Relaxed structures from a DFT study of EtNH2 adsorbed on bare monoclinic HfO2(-111)

They can include metastable forms and reference structures, such as a clean host or a free molecule. Learned potentials proposed many of the starting structures, and made any amorphous part.

A slab (C2H7Hf36NO72), relaxed in r2SCAN+rVV10 with the first 36 atoms held:
118
Lattice="11.8704 0 0 -4.9449 11.0328 0 0 0 30" pbc="T T F"
O 7.925 3.174 5
O 2.319 6.852 5
O -3.286 10.529 5
O 10.59 0.415 5.448
O 4.985 4.093 5.448
O -0.62 7.771 5.448
O 4.385 0.5 5.553
O -1.22 4.177 5.553
O 5.045 7.855 5.553
O 8.164 0.628 5.949
Hf 9.442 2.306 5.904
O 2.559 4.306 5.949
Hf 3.837 5.984 5.904
O -3.046 7.983 5.949
Hf -1.768 9.662 5.904
O 1.771 1.988 6.135
O 8.036 5.665 6.135
O 2.431 9.343 6.135
Hf 3.791 2.556 6.16
Hf -1.815 6.234 6.16
Hf 4.451 9.911 6.16
Hf 6.25 0.095 6.445
Hf 0.579 0.316 6.425
Hf 0.645 3.773 6.445
Hf 6.844 3.994 6.425
Hf 6.91 7.45 6.445
Hf 1.239 7.671 6.425
O 5.826 2.099 6.943
O 0.221 5.776 6.943
O 6.486 9.454 6.943
O -0.571 2.208 7.154
O 5.695 5.886 7.154
O 0.089 9.564 7.154
O 8.513 3.061 7.492
O 2.908 6.738 7.492
O -2.697 10.416 7.492
O 3.732 2.894 8.133
O -1.875 6.561 8.125
O 4.393 10.233 8.135
O 6.637 0.173 8.5
O 1.029 3.845 8.496
O 7.29 7.538 8.494
O 0.23 0.262 8.731
O 6.493 3.938 8.732
O 0.887 7.62 8.727
Hf 5.482 2.026 9.03
Hf -0.107 5.698 9.038
Hf 6.142 9.373 9.034
O 4.219 0.431 9.211
O -1.379 4.104 9.239
O 4.873 7.782 9.229
Hf -0.286 2.23 9.273
Hf 5.983 5.914 9.271
Hf 0.373 9.589 9.273
O 9.631 1.662 9.547
Hf 8.54 3.533 9.495
Hf 2.923 7.191 9.514
Hf -2.671 10.896 9.496
O 4.047 5.345 9.576
O -1.576 9.039 9.559
Hf 8.371 0.07 9.744
Hf -2.841 7.439 9.729
Hf 2.757 3.77 9.757
O 8.036 5.512 10.038
O 1.768 1.843 10.059
O 2.422 9.175 10.061
O 7.22 1.913 10.28
O 1.62 5.593 10.268
O -3.991 9.279 10.28
O 4.517 2.892 10.638
O -1.09 6.621 10.601
O 5.19 10.257 10.649
O -0.298 2.579 11.299
O 6.026 6.386 11.28
O 0.386 10.03 11.294
O 8.828 3.557 11.617
O -2.397 10.933 11.624
O 3.191 7.218 11.663
O -3.173 7.353 11.827
O 3.083 11.016 11.833
O 2.421 3.678 11.855
Hf 1.419 1.766 12.345
Hf 7.611 1.986 12.33
Hf 2.068 9.111 12.347
Hf -3.599 9.361 12.335
Hf 7.68 5.454 12.353
Hf 2.001 5.663 12.444
Hf 4.484 3.211 12.602
O -0.002 5.105 12.55
Hf -1.152 6.877 12.573
Hf 5.127 10.567 12.621
O 0.233 0.108 12.731
O 6.507 3.772 12.653
O 0.858 7.441 12.708
O 5.701 1.451 12.822
Hf -1.21 3.461 12.83
O 6.355 8.821 12.807
Hf 5.09 7.134 12.856
Hf -0.529 10.807 12.879
O 9.466 1.582 13.237
O 3.993 5.235 13.174
O -1.746 8.966 13.232
O 3.271 1.681 13.344
O 3.931 9.03 13.331
O -2.34 5.356 13.35
O 0.362 2.691 13.785
O 6.615 6.289 13.778
O 0.993 9.945 13.784
H 1.323 4.146 14.55
N 1.696 5.102 14.697
H 2.614 5.007 15.123
H -0.162 5.962 15.123
H 1.503 7.831 15.23
C 0.799 5.817 15.63
C 1.389 7.141 16.068
H 0.589 5.184 16.498
H 2.363 6.992 16.541
H 0.738 7.623 16.798

A slab (C2H7Hf36NO72), relaxed in r2SCAN+rVV10 with the first 36 atoms held:
118
Lattice="11.8704 0 0 -4.9449 11.0328 0 0 0 30" pbc="T T F"
O 7.925 3.174 5
O 2.319 6.852 5
O -3.286 10.529 5
O 10.59 0.415 5.448
O 4.985 4.093 5.448
O -0.62 7.771 5.448
O 4.385 0.5 5.553
O -1.22 4.177 5.553
O 5.045 7.855 5.553
O 8.164 0.628 5.949
Hf 9.442 2.306 5.904
O 2.559 4.306 5.949
Hf 3.837 5.984 5.904
O -3.046 7.983 5.949
Hf -1.768 9.662 5.904
O 1.771 1.988 6.135
O 8.036 5.665 6.135
O 2.431 9.343 6.135
Hf 3.791 2.556 6.16
Hf -1.815 6.234 6.16
Hf 4.451 9.911 6.16
Hf 6.25 0.095 6.445
Hf 0.579 0.316 6.425
Hf 0.645 3.773 6.445
Hf 6.844 3.994 6.425
Hf 6.91 7.45 6.445
Hf 1.239 7.671 6.425
O 5.826 2.099 6.943
O 0.221 5.776 6.943
O 6.486 9.454 6.943
O -0.571 2.208 7.154
O 5.695 5.886 7.154
O 0.089 9.564 7.154
O 8.513 3.061 7.492
O 2.908 6.738 7.492
O -2.697 10.416 7.492
O 3.73 2.883 8.125
O -1.873 6.555 8.135
O 4.392 10.249 8.133
O 6.635 0.168 8.496
O 1.024 3.861 8.494
O 7.297 7.528 8.5
O 0.227 0.26 8.732
O 6.492 3.943 8.727
O 0.89 7.617 8.731
Hf 5.498 2.021 9.038
Hf -0.124 5.695 9.034
Hf 6.142 9.381 9.03
O 4.226 0.426 9.239
O -1.392 4.104 9.229
O 4.879 7.786 9.211
Hf -0.283 2.237 9.271
Hf 5.978 5.911 9.274
Hf 0.374 9.585 9.273
Hf 8.528 3.513 9.514
Hf 2.934 7.218 9.495
O -1.579 9.018 9.547
Hf -2.67 10.888 9.495
O 9.652 1.667 9.576
O 4.029 5.362 9.559
Hf 2.764 3.761 9.729
Hf -2.839 7.425 9.744
Hf 8.362 0.093 9.757
O 1.771 1.834 10.038
O 8.027 5.498 10.061
O 2.428 9.198 10.058
O 7.225 1.916 10.268
O 1.615 5.601 10.28
O -3.99 9.268 10.28
O 4.515 2.944 10.601
O -1.075 6.58 10.649
O 5.177 10.247 10.638
O -0.24 2.709 11.28
O 5.991 6.352 11.295
O 0.362 9.934 11.299
O 3.208 7.255 11.624
O -2.382 10.912 11.617
O 8.795 3.541 11.663
O 2.432 3.675 11.827
O -3.182 7.338 11.833
O 8.026 0 11.855
Hf 7.673 5.433 12.347
Hf 2.006 5.683 12.335
Hf 2.079 9.122 12.345
Hf -3.599 9.341 12.33
Hf 1.415 1.776 12.353
Hf 7.605 1.985 12.444
O 5.603 1.427 12.549
Hf 4.453 3.199 12.573
Hf -1.139 6.89 12.621
Hf 5.144 10.566 12.602
O 0.241 0.095 12.653
O 6.463 3.763 12.708
O 0.893 7.463 12.731
O 0.089 5.144 12.807
O 6.36 8.806 12.822
Hf -0.55 10.816 12.83
Hf -1.176 3.457 12.856
Hf 5.076 7.13 12.879
O 9.598 1.558 13.174
O 3.859 5.288 13.232
O -1.744 8.937 13.237
O -2.335 5.353 13.332
O 3.931 9.036 13.344
O 3.265 1.678 13.35
O 0.349 2.611 13.778
O 6.598 6.267 13.784
O 1.022 10.046 13.785
H 6.931 0.467 14.55
N 7.3 1.425 14.696
H 8.218 1.335 15.124
H 5.438 2.278 15.119
H 7.097 4.152 15.233
C 6.398 2.135 15.628
C 6.981 3.461 16.07
H 6.188 1.5 16.495
H 7.954 3.315 16.547
H 6.325 3.94 16.797

A slab (C2H7Hf36NO72), relaxed in r2SCAN+rVV10 with the first 36 atoms held:
118
Lattice="11.8704 0 0 -4.9449 11.0328 0 0 0 30" pbc="T T F"
O 7.925 3.174 5
O 2.319 6.852 5
O -3.286 10.529 5
O 10.59 0.415 5.448
O 4.985 4.093 5.448
O -0.62 7.771 5.448
O 4.385 0.5 5.553
O -1.22 4.177 5.553
O 5.045 7.855 5.553
O 8.164 0.628 5.949
Hf 9.442 2.306 5.904
O 2.559 4.306 5.949
Hf 3.837 5.984 5.904
O -3.046 7.983 5.949
Hf -1.768 9.662 5.904
O 1.771 1.988 6.135
O 8.036 5.665 6.135
O 2.431 9.343 6.135
Hf 3.791 2.556 6.16
Hf -1.815 6.234 6.16
Hf 4.451 9.911 6.16
Hf 6.25 0.095 6.445
Hf 0.579 0.316 6.425
Hf 0.645 3.773 6.445
Hf 6.844 3.994 6.425
Hf 6.91 7.45 6.445
Hf 1.239 7.671 6.425
O 5.826 2.099 6.943
O 0.221 5.776 6.943
O 6.486 9.454 6.943
O -0.571 2.208 7.154
O 5.695 5.886 7.154
O 0.089 9.564 7.154
O 8.513 3.061 7.492
O 2.908 6.738 7.492
O -2.697 10.416 7.492
O 3.729 2.883 8.124
O -1.873 6.555 8.135
O 4.393 10.248 8.133
O 6.634 0.167 8.496
O 1.024 3.861 8.494
O 7.297 7.528 8.5
O 0.228 0.26 8.732
O 6.492 3.943 8.726
O 0.89 7.617 8.73
Hf 5.498 2.021 9.037
Hf -0.124 5.695 9.034
Hf 6.143 9.38 9.03
O 4.227 0.426 9.243
O -1.391 4.104 9.23
O 4.88 7.786 9.213
Hf -0.282 2.236 9.271
Hf 5.978 5.911 9.275
Hf 0.374 9.584 9.273
Hf 8.528 3.515 9.513
Hf 2.934 7.219 9.496
O -1.58 9.017 9.546
Hf -2.67 10.887 9.495
O 9.653 1.667 9.575
O 4.028 5.362 9.559
Hf 2.764 3.761 9.729
Hf -2.84 7.424 9.746
Hf 8.363 0.091 9.755
O 1.771 1.834 10.038
O 8.027 5.498 10.062
O 2.428 9.198 10.058
O 7.226 1.916 10.263
O 1.614 5.601 10.281
O -3.99 9.268 10.281
O 4.517 2.948 10.599
O -1.074 6.581 10.649
O 5.178 10.247 10.639
O -0.24 2.704 11.28
O 5.99 6.349 11.297
O 0.36 9.925 11.3
O 3.205 7.256 11.625
O -2.384 10.913 11.618
O 8.796 3.539 11.662
O 2.432 3.674 11.827
O -3.183 7.337 11.835
O 3.081 11.031 11.853
Hf 2.006 5.683 12.335
Hf 2.077 9.122 12.349
Hf -3.6 9.341 12.331
Hf 1.415 1.775 12.353
Hf 7.604 1.983 12.435
Hf 7.67 5.432 12.357
O 5.6 1.425 12.531
Hf 4.454 3.199 12.571
Hf -1.139 6.889 12.622
Hf 5.143 10.566 12.603
O 0.24 0.094 12.656
O 6.465 3.76 12.712
O 0.893 7.462 12.739
O 0.088 5.142 12.803
O 6.359 8.806 12.822
Hf -0.55 10.816 12.828
Hf -1.176 3.456 12.854
Hf 5.074 7.13 12.88
O 9.592 1.558 13.179
O 3.857 5.288 13.232
O -1.745 8.937 13.238
O -2.335 5.351 13.334
O 3.931 9.036 13.346
O 3.267 1.678 13.353
O 0.348 2.611 13.778
O 6.594 6.267 13.788
O 1.023 10.053 13.788
H 6.947 0.505 14.602
N 7.281 1.481 14.693
H 8.19 1.448 15.147
H 5.34 2.132 15.072
C 6.324 2.221 15.543
H 6.598 3.279 15.53
H 5.965 0.629 16.958
C 6.254 1.682 16.959
H 7.22 1.772 17.46
H 5.52 2.238 17.545

A slab (C2H7Hf36NO72), relaxed in r2SCAN+rVV10 with the first 36 atoms held:
118
Lattice="11.8704 0 0 -4.9449 11.0328 0 0 0 30" pbc="T T F"
O 7.925 3.174 5
O 2.319 6.852 5
O -3.286 10.529 5
O 10.59 0.415 5.448
O 4.985 4.093 5.448
O -0.62 7.771 5.448
O 4.385 0.5 5.553
O -1.22 4.177 5.553
O 5.045 7.855 5.553
O 8.164 0.628 5.949
Hf 9.442 2.306 5.904
O 2.559 4.306 5.949
Hf 3.837 5.984 5.904
O -3.046 7.983 5.949
Hf -1.768 9.662 5.904
O 1.771 1.988 6.135
O 8.036 5.665 6.135
O 2.431 9.343 6.135
Hf 3.791 2.556 6.16
Hf -1.815 6.234 6.16
Hf 4.451 9.911 6.16
Hf 6.25 0.095 6.445
Hf 0.579 0.316 6.425
Hf 0.645 3.773 6.445
Hf 6.844 3.994 6.425
Hf 6.91 7.45 6.445
Hf 1.239 7.671 6.425
O 5.826 2.099 6.943
O 0.221 5.776 6.943
O 6.486 9.454 6.943
O -0.571 2.208 7.154
O 5.695 5.886 7.154
O 0.089 9.564 7.154
O 8.513 3.061 7.492
O 2.908 6.738 7.492
O -2.697 10.416 7.492
O 3.732 2.899 8.131
O -1.869 6.567 8.133
O 4.402 10.256 8.129
O 6.634 0.18 8.497
O 1.037 3.858 8.499
O 7.299 7.536 8.496
O 0.229 0.265 8.736
O 6.492 3.945 8.731
O 0.884 7.615 8.735
Hf 5.474 2.034 9.047
Hf -0.113 5.695 9.032
Hf 6.147 9.379 9.031
O 4.212 0.426 9.197
O -1.39 4.109 9.193
O 4.871 7.79 9.179
Hf -0.279 2.244 9.273
Hf 5.975 5.919 9.272
Hf 0.374 9.596 9.269
Hf 8.541 3.538 9.495
Hf 2.933 7.222 9.494
Hf -2.671 10.893 9.5
O 9.652 1.671 9.583
O 4.04 5.359 9.59
O -1.571 9.023 9.573
Hf 8.371 0.08 9.734
Hf -2.837 7.432 9.739
Hf 2.79 3.746 9.769
O 8.021 5.515 10.05
O 2.42 9.202 10.032
O 1.762 1.839 10.057
O 7.233 1.92 10.264
O 1.617 5.591 10.283
O -3.994 9.27 10.281
O 4.505 2.877 10.646
O -1.092 6.556 10.65
O 5.172 10.228 10.647
O -0.246 2.741 11.282
O 6.012 6.445 11.275
O 0.39 10.051 11.281
O 8.842 3.574 11.618
O 3.206 7.279 11.607
O -2.389 10.919 11.617
O 8.026 0.006 11.826
O -3.183 7.358 11.835
O 2.449 3.686 11.88
Hf 1.413 1.785 12.349
Hf 7.605 2.013 12.31
Hf 7.668 5.459 12.322
Hf 1.987 5.707 12.327
Hf 2.064 9.15 12.342
Hf -3.608 9.359 12.33
O 6.48 3.793 12.511
O 0.213 0.118 12.617
Hf -1.154 6.9 12.618
O 0.865 7.483 12.647
Hf 5.122 10.585 12.612
Hf 4.457 3.209 12.712
O 5.677 1.463 12.77
Hf -1.187 3.474 12.866
O 0.079 5.162 12.857
Hf 5.052 7.164 12.856
O 6.364 8.831 12.884
Hf -0.541 10.824 12.86
O 9.485 1.596 13.207
O -1.748 8.955 13.234
O -2.359 5.363 13.335
O 3.812 5.381 13.254
O 3.923 9.05 13.328
O 3.251 1.64 13.358
O 0.325 2.598 13.78
O 6.533 6.204 13.783
O 0.99 9.981 13.779
H 7.041 1.575 14.788
H 5.608 4.498 14.816
N 5.025 3.664 14.957
H 7.639 3.224 15.209
H 4.154 4.02 15.342
C 7.063 2.358 15.551
C 5.652 2.757 15.944
H 5.021 1.869 16.032
H 7.594 1.931 16.402
H 5.674 3.243 16.924
